Simulation summary

At the r2SCAN fit to orders, Monte Carlo level, LiEuF3 (P63/m) (transition: Curie) shows a Curie point from a fit to magnetic orderings of 18 K.
At the r2SCAN+U fit to orders, Monte Carlo level, VCrO3F (P21, #4) shows a Curie point from a fit to magnetic orderings of 196 K.
According to r2SCAN+U fit to orders, Monte Carlo, VMn2O6 (P42/mnm, #136) (transition: Curie) has a Curie point from a fit to magnetic orderings of 153 K.
At the r2SCAN+U fit to orders, Monte Carlo level, TcTiMn2O6 (R3, #146) (transition: Curie) shows a Curie point from a fit to magnetic orderings of 358 K.
According to r2SCAN fit to orders, Monte Carlo, Mn2ScTaO6 (R3) (transition: Curie) has a Curie point from a fit to magnetic orderings of 87 K.
According to r2SCAN+U fit to orders, Monte Carlo, CsCoFeO4 (I-4) (transition: Curie) has a Curie point from a fit to magnetic orderings of 1500 K.
At the r2SCAN+U fit to orders, Monte Carlo level, Mn7Ni4CdF24 (P312, #149) (transition: Curie) shows a Curie point from a fit to magnetic orderings of 65 K.
According to r2SCAN+U fit to orders, Monte Carlo, Fe5SiO8 (R3m) (transition: Curie) has a Curie point from a fit to magnetic orderings of 558 K.
At the r2SCAN fit to orders, Monte Carlo level, MgCr2Te4 (Fd-3m) shows a Curie point from a fit to magnetic orderings of 177 K.
At the r2SCAN+U fit to orders, Monte Carlo level, Mn3Ni2F10 (C2/m, #12) (transition: Curie) shows a Curie point from a fit to magnetic orderings of 80 K.
According to r2SCAN+rVV10 fit to orders, Monte Carlo, CrCs2I4 (Cmce, #64) has a Curie point from a fit to magnetic orderings of 285 K.
At the r2SCAN+rVV10 fit to orders, Monte Carlo level, CrMn2I4Br3 (R-3m, #166) (transition: Curie) shows a Curie point from a fit to magnetic orderings of 171 K.